Computed values

TiPtZn2 (space group F-43m), neutral Zn vacancy | DFT-r2SCAN | ΔM_tot per vacancy 0.00 μB